First-principles data

bare TiN(100) surface, reaction Ru(EtCp)2 → C14H17Ru* + H* (by C-H scission, on the surface's metal atoms; Ru(EtCp)2 = bis(ethylcyclopentadienyl)ruthenium) at a full inhibitor layer of phenylphosphonic acid (bound by PhPO3H2 → PC6H6O3* + ½ H2; 4.5 per nm²), 1.78 nm² cell, gas at 10 Pa by transition-state theory on optB88-vdW//r²SCAN+rVV10 (remark: not checked against measurements; from a constrained structure, not a true saddle; with estimated vibrations) => decadic logarithm of the reaction probability per incident molecule at 250 °C -31.1